According to GW (G0W0 from PBE), tetragonal potassium niobium oxide (-0.75% strain applied along the [110] axis) has a theoretical band gap of 2.82 eV.
At the PBEsol+D3(BJ) level, ordered Sn₀.₅Si₀.₅Se₂ [P3̄m1, #164] shows a theoretical band gap of 0.00 eV.
At the MS2 level, Cd₂Bi₂Te₅ [P3̄m1, #164] (in the unit cell of Pb₂Bi₂Te₅) shows a theoretical band gap of 0.00 eV.
At the GW (G0W0 from PBE) level, 3C-SiC [F-43m] (-1.5% biaxial strain in the (110) plane) shows a theoretical band gap of 1.95 eV. Measurements on unstrained SiC (β (cubic, diamond-type), F-43m) find a band gap of 2.2 eV.
According to r2SCAN, CaZn₂Cu₃ [Cmmm, #65] (-1.5% strain applied along the [100] axis) has a theoretical band gap of 0.00 eV.
At the PBEsol+D3(BJ) level, La₄O₃S₃ [P2/m, #10] shows a theoretical band gap of 1.08 eV.
According to HSE06+D3(BJ), ordered Cs₀.₅K₀.₅Br [P3̄m1, #164] (biaxially strained by -0.75% in the (0001) plane) has a theoretical band gap of 5.55 eV.
According to revPBE, Nb2CN [Imm2] has a theoretical band gap of 0.00 eV.
At the PBE+SOC level, ordered PdGe₀.₅Si₀.₅ [Pmc2₁, #26] (+3.6% shear deformation between [001] and [100]) shows a theoretical band gap of 0.00 eV.
At the r2SCAN level, TlAlO₂ [Fd3̄m, #227] (in the unit cell of CsAlO₂) shows a theoretical band gap of 2.50 eV.
According to r2SCAN, ScN [P63/mmc] (started as P63/mmc) has a theoretical band gap of 0.00 eV. Experimentally, ScN (Fm-3m) has a band gap of 0.9 eV.
At the r2SCAN level, CrMoC₂ [R3̄m, #166] shows a theoretical band gap of 0.00 eV.
According to HSE06@PBE, RbGaO₂ [Fd3̄m, #227] (biaxially strained by -2% in the (001) plane) has a theoretical band gap of 4.27 eV.
According to GFN1-xTB (tight binding), ordered Ge₀.₈₇₅Si₀.₁₂₅ [Amm2, #38] (+6.75% shear deformation between [001] and [100]) has a theoretical band gap of 0.00 eV.
According to PBE, MgPb [Pmma, #51] (biaxially strained by -1.5% in the (001) plane) has a theoretical band gap of 0.00 eV.
According to HSE06@PBE, Sr₂ZrSnO₆ [I4/m, #87] has a theoretical band gap of 5.70 eV.